SSe4Sn2Te3Ti2 in P1 was studied in optB86b-vdW (remark: doubtful: it includes the strain energy of another functional's geometry), where its TiSnS2Se2–TiSnTe2Se2 mixing energy (C2 endmembers as reference) equals 2.866 meV atom⁻¹.